| Crystal | System | Method | Remark | Free-surface segregation energy from a substitutional site in bulk Ru (negative if bound) (solute at its most stable site on either fracture surface) [eV] |
|---|---|---|---|---|
| Cr solute at the (101̄1)[12̄10] symmetrical tilt grain boundary in hcp Ru | one segregated atom for every 0.66 nm² of boundary | r²SCAN | not checked against measurements | -0.31 |